First-principles data

formula	symmetry	method	remark	daylight transmittance of a metal's 10 nm film by DMFT [%]	paramagnet's gap in DMFT's optics [eV]	weight of the conductivity under 0.5 eV by DMFT, as a share of the bands' [%]	absorption coefficient at 5000 nm by DMFT [per μm]	reflectance at 5000 nm by DMFT [%]	solar absorptance of a flat surface by DMFT [%]
Co3H	P63/mmc	r²SCAN+DMFT at 600 K with a fixed double counting	-	23	0.0	72	46.4	92	27.9
TbMnSi	P4/nmm	r²SCAN+DMFT at 600 K with a fixed double counting	4f levels left out	31	0.0	63	22.1	80	47.6
Mn5GeSi2	Amm2	r²SCAN+DMFT at 600 K with a fixed double counting	-	31	0.0	101	24.6	82	48
Fe6Co	R-3m	r²SCAN+DMFT at 600 K with a fixed double counting	-	17	0.0	62	39.8	89	28.3
Ti2MnB2	P4/mbm	r²SCAN+DMFT at 600 K with a fixed double counting	-	16	0.0	94	27.0	83	43.9
Fe2Ge	P-62m	r²SCAN+DMFT at 600 K with a fixed double counting	-	28	0.0	69	25.4	82	45.2
Mn6Si2B	P-62m	r²SCAN+DMFT at 600 K with a fixed double counting	-	27	0.0	63	24.6	82	42.2
Mn2B3	Cmcm	r²SCAN+DMFT at 600 K with a fixed double counting	-	28	0.0	65	27.6	83	44.1